Simulation summary

## ordered GaTe0.25Se0.375S0.375 in P3m1
PBE+D3 results
remark: doubtful: it includes the strain energy of another functional's geometry
mixing energy relative to Ga4TeSe3 and Ga4TeS3 in the P3m1 structure: 5.437 meV per atom